Computed values

According to MACE-MPA-0 (machine-learned potential), monoclinic GeSi3O8 (space group C2) (under 9 GPa) has a volume of 11.7 Å^3/atom.
At the EAM (force field) level, FePd2Ni3 (space group P4mm) shows an elastic stiffness coefficient c44 of 87.16 GPa, a Poisson's ratio (Voigt–Reuss–Hill average) of 0.350, a polycrystalline P-wave velocity of 4.716 km/s, an isotropic aggregate V_S of 2.264 km/s and a Θ_D (elastic) of 326.6 K.